Compound, Case, Theory, Remark, Result
Cu2O(100) with 5.6 bridging OH per nm² (a model of copper's native oxide), "reaction [C4H12NSi]* + Ru(tmm)(CO)3 → [C4H12NSi]Ru(tmm)(CO)2* + CO (Ru(tmm)(CO)3 = tricarbonyl(trimethylenemethane)ruthenium) at a full inhibitor layer of bis(dimethylamino)dimethylsilane (bound by SiMe2(NMe2)2 + H* → SiC4H12N* + C2H7N; 1.4 per nm²), 1.43 nm² cell", r2SCAN+rVV10, an unconfirmed saddle, reacting Ru-N distance at the transition state 2.91 Å; reacting Ru-C distance at the transition state 2.64 Å
clean (0001) surface of ruthenium, "reaction Ru(EtCp)(NC4H4) → Ru(EtCp)* + NC4H4* (Ru(EtCp)(NC4H4) = (ethylcyclopentadienyl)(pyrrolyl)ruthenium) at a full inhibitor layer of bis(dimethylamino)dimethylsilane (bound by SiMe2(NMe2)2 → SiC6H17N2* + ½ H2; 1.9 per nm²), less one molecule per cell,, 1.57 nm² cell", r2SCAN+rVV10, an unconfirmed saddle, reacting Ru-N distance at the transition state 2.15 Å; reacting Ru-C distance at the transition state (shortest of 5) 2.28 Å; reacting Ru-C distance at the transition state (longest of 5) 3.26 Å; reacting Ru-Ru distance at the transition state 3.36 Å